ScTaIr2 (Cmmm); r2SCAN+SOC; density of states within about 0.2 eV of the Fermi level 0.678 states/eV per atom; mean Fermi velocity 4.389 10⁵ m/s
CsKIn2O2 (No. 8), +3.6% shear strain between [001] and [010]; DFT (r2SCAN); lowest optical phonon at the zone centre (negative if imaginary) 54.14 cm⁻¹
Bi2VSbO8 (No. 82), at 20 GPa; hybrid DFT (HSE06); calculated smallest direct gap 3.243 eV
HgMoN2 (No. 186); RPA@r2SCAN (remark: doubtful: it includes the strain energy of another functional's geometry); energy of formation 0.2 eV/atom